* Nb4Fe2NiPtSn4 (space group I-4): DFT-PBEsol computed Eg 0.5 eV
* tetragonal SrTiO3, Se substituting for Ti (Se_{Ti}), 1 in every 8 substituted: DFT-PBEsol ΔE_sub 8.4 eV
* orthorhombic Cs3ReO5 (space group Cmcm, orthorhombic), neutral missing O atom (v_{O}) (site 2 of 3), 36-atom simulation cell: DD-r2SCANH (remark: doubtful) computed largest gap near EF 3.428 eV
* trigonal Rb2LiCoCl6 (space group P-3m1, trigonal): DFT-PBEsol lowest zone-center optical phonon frequency (negative if imaginary) 52.61 cm⁻¹